{"formula": "amorphous InGaZnO4 (cooled at 270 K/ps)", "case": "O atom (bonded to 4 In; to 4 In and 1 Zn without the defect; 3.49 Å from the defect) at interstitial H (charge -1; as H on metal; nearest metals Zn at 1.6 Å, Zn at 1.8 Å, In at 2.7 Å, Zn at 3.2 Å and Zn at 3.6 Å)", "xc": "DFT-r2SCAN", "remark": "not checked against measurements; a learned potential made the glass; the structure isn't a minimum in HSE06; usually not the lowest form at this charge; without the cell's charged background, about 0.2 eV higher per unit of positive charge; with the core hole its sign may differ", "O 1s BE shift (initial state only) vs. mean O BE of the defect-free film [eV]": -0.16, "initial-state O 1s core-level binding energy shift relative to the same atom in the defect-free structure [eV]": -0.37}